DFT results

- monoclinic FePd₃Ni₂ in No. 10: PBEsol (remark: doubtful: it relaxed to a cell whose proportions differ from the given one's by over 8%) bulk modulus 206 GPa
- cubic Zr₆InAl in No. 200, Al_{In}[0], calculated in a cell of 32 atoms: LDA density of states within about 0.4 eV of the Fermi energy 1.156 states/eV per atom